- TiN(100) (clean surface), reaction [C2H5S]* + MoCl5 → Cl* + [C2H5S]MoCl4* at a full inhibitor layer of ethanethiol (bound by EtSH → C2H5S* + ½ H2; 5.0 per nm²), A = 1.78 nm² per cell: optB88-vdW//r2SCAN+rVV10 (remark: not checked against measurements; in the adsorbed product the ligand only bridges to the surface; other bonds change too) adsorbed-product state energy with respect to the isolated reactants -2.30 eV